DFT results

When the reaction ZrCp(NMe2)3 → C11H22N3Zr* + H* (by C-H scission; ZrCp(NMe2)3 = (cyclopentadienyl)tris(dimethylamido)zirconium) at a full inhibitor layer of aniline (bound by aniline → C6H6N* + ½ H2; 2.0 per nm²) on clean (110) facet of W (1.48 nm² supercell, gas pressure 10 Pa) is calculated with transition-state theory on rev-vdW-DF2//r2SCAN+rVV10 (remark: not checked against measurements; with estimated vibrations), the log10 of the reverse rate constant in s⁻¹ (250 °C) is 6.5 and the log10 of the reaction probability per collision (250 °C) is -7.1.
When the reaction MoO2Cl2 → MoO2Cl* + Cl* at a full inhibitor layer of pivalic acid (bound by tBuCOOH → C5H9O2* + ½ H2; 3.9 per nm²) on bare TiN(100) (1.78 nm² cell, gas at 10 Pa) is calculated with transition-state theory on optB88-vdW//r2SCAN+rVV10 (remark: not checked against measurements; a product has no bond to the surface, and might desorb; its electronic state is in doubt; the reference layer relaxed to a lower form; with estimated vibrations), the log10 of the reverse rate constant in s⁻¹ (400 °C) is 7.6.
When the reaction HfCp(NMe2)3 → C11H22HfN3* + H* (by C-H scission; HfCp(NMe2)3 = (cyclopentadienyl)tris(dimethylamido)hafnium) at a full inhibitor layer of iodoethane (bound by EtI → C2H4* + I* + ½ H2; 2.5 per nm²) on clean (0001) facet of Ru (1.57 nm² supercell, gas pressure 10 Pa) is calculated with transition-state theory on optB88-vdW//r2SCAN+rVV10 (remark: not checked against measurements; a product has no bond to the surface, and might desorb; an unconfirmed saddle; with estimated vibrations), the log10 of the reverse rate constant in s⁻¹ (250 °C) is 11.3.
We ran transition-state theory on HSE06-D3(BJ)//r2SCAN+rVV10 on the reaction Hf(NMe2)4 → HfC8H24N4(H)* (in which the surface's O-H bond parts, with what it took from the surface in brackets; Hf(NMe2)4 = tetrakis(dimethylamido)hafnium) at a full inhibitor layer of hexafluoroacetylacetone (enol) (bound by Hhfac + OH* → C5HO2F6* + H2O; 2.5 per nm²) on amorphous HfO2 with 6.7 OH per nm² (1.19 nm² cell, gas at 10 Pa) (remark: not checked against measurements; an unconfirmed saddle; one patch of a glass that a learned potential made; other bonds change too; with estimated vibrations) and found that its log10 of the reverse rate constant in s⁻¹ (250 °C) is 10.7.